compound & case & functional & remark & result \\
\hline
amorphous HfO2 with 6.7 OH per nm² & F atom (bonded to Si, and to Hf of the surface) of intact adsorbed SiF4, coverage 0.84 per nm² & r2SCAN ΔSCF on r2SCAN+rVV10 geometries & its lab check passed, but had no case like this; one small patch, and a learned potential made the glass & core-level F 1s binding energy (from the vacuum level of the adsorbate-free surface, calibrated to one measured line) 690.21 eV \\
clean (111) surface of iridium & F atom (bonded to Ir of the surface; one of 3 alike) of reacted SF6 (split into F3S (on Ir) and 3 × F (on Ir)), coverage 0.98 per nm² & RPBE ΔSCF on r2SCAN+rVV10 geometries & its lab check passed, but had no case like this; other products may be lower & core-level F 1s binding energy (from the Fermi level, calibrated to one measured line) 682.04 eV \\